| Crystal | Symmetry | System | Functional | Remark | Result |
|---|---|---|---|---|---|
| La2YRh4Sb3 | P-4m2 | neutral Y-on-Rh antisite (site 2 of 3), 30-atom cell, from the pure elements | hybrid DFT (HSE06) | doubtful: it includes the strain energy of another functional's geometry | ΔEf 0.41 eV |
| ordered Ga0.5Al0.5P0.75Sb0.25 | P3m1 | neutral Al-on-Sb antisite, 32-atom cell | DFT (PBEsol) | doubtful | total spin moment per cell 0.208 μ_B; largest atomic spin magnetic moment 0.022 μ_B |
| Mg2Au4AgAl | R-3m | (11-20) slab, 9.1 Å film | HSEsol | - | computed energy gap 0.00 eV |
| Hg2ZnSe3 | P3m1 | neutral Hg vacancy (site 1 of 2), 24-atom cell | hybrid DFT (HSE06) | doubtful: the moment doesn't fit the electron count, so bands are partly filled on this k-mesh | computed largest gap near EF 0.673 eV; computed HOMO-LUMO gap 0.000 eV; total spin moment per cell 0.750 μ_B; largest atomic spin magnetic moment 0.169 μ_B |
| Cu2Co8Ni | C2/m | - | hybrid DFT (HSE06) | doubtful: the cell isn't fully relaxed | D(E) averaged from about 0.4 eV below to about 0.4 eV above EF 0.273 states/eV per atom; spin polarization near EF -20.17 %; largest atomic spin magnetic moment 2.251 μ_B |
| BaCu2Te2 | Pnma | (010) slab, 8.8 Å film | HSEsol | - | computed energy gap 1.96 eV |
| RuRhAl2 | Fm-3m | (110) slab, 8.4 Å film | HSEsol | doubtful: it includes the strain energy of another functional's geometry | surface energy per unit area 2.71 J/m^2 |
| BeGeN2 | - | thin (110)-oriented layer, about 7 Å thick (on the ordered crystal's own axes) | rVV10 | - | computed lowest direct band-gap energy E_dir 1.710 eV |
| AgRhF4 | C2/c | neutral vacant Ag site, 24-atom cell, from the pure elements | SevenNet-l3i5 (machine-learned potential) | doubtful: it relaxed to a cell whose proportions differ from the given one's by over 8% | ΔEf 0.56 eV |
| Cs2MgI4 | I4/mmm | neutral vacant Mg site, 35-atom cell | r2SCAN+rVV10 | doubtful: the moment doesn't fit the electron count, so bands are partly filled on this k-mesh | total spin moment per cell 1.5 μ_B; largest atomic spin magnetic moment 0.284 μ_B |
| InGa5Se5S | Cm | 2D sheet, 2 layers | rVV10 | - | cleavage energy 0.34 J/m^2 |
| EuGaGe | P63/mmc | neutral vacant Eu site (site 1 of 2), 36-atom cell, from the pure elements | DFT (r2SCAN) | - | ΔEf 3.11 eV |
| TiNb2As | I-4 | (110) slab, 14.4 Å film | DFT (r2SCAN) | - | ⟨dNN⟩ 2.610 Å; film thickness (nucleus to nucleus) 12.57 Å; minimum nearest-neighbour distance 2.552 Å |
| TiPt5 | - | (100) film, about 10 Å thick | DFT (r2SCAN) | - | work function Φ 5.17 eV |
| Zr2TaSe6 | R-3 | 2D sheet, 2 layers | r2SCAN+D3(BJ) | - | cleavage energy 0.42 J/m^2 |
| γ-Nb4N3 | I4/mmm | - | hybrid DFT (HSE06) | - | D(E) averaged from about 0.4 eV below to about 0.4 eV above EF 0.316 states/eV per atom |
| Ba4SrAu | P21/m | (010) slab, 12.5 Å film | DFT (r2SCAN) | - | work function Φ 2.25 eV |
| SnSi3CGe3 | Amm2 | Bi-for-Si substitution (4-fold site), 1 in 12 | hybrid DFT (HSE06) | - | D(E) averaged from about 0.4 eV below to about 0.4 eV above EF 0.210 states/eV per atom |
| MnGe | P6/mmm | - | DFT (PBEsol) | - | enthalpy of formation -0.17 eV/atom |
| Mo2N3 | Cm | (010) slab, 17.1 Å film | optB88-vdW | doubtful: it includes the strain energy of another functional's geometry | surface energy per unit area 2.55 J/m^2 |
| ZrAlMoN3 | I4mm | (110) slab, 6.5 Å film | DFT (LDA) | - | surface energy per unit area 1.63 J/m^2 |
| W3Se2Te4 | P3m1 | As-for-Se substitution (site 2 of 2), 1 in 8 | r2SCAN+rVV10 | - | substitution energy E_sub 1.37 eV |
| Pd2OCl2 | I41/amd | - | hybrid DFT (HSE06) | - | computed energy gap 2.49 eV |
| InAl2As3 | Cc | - | hybrid DFT (HSE06) | - | atomic volume 24.6 Å^3/atom |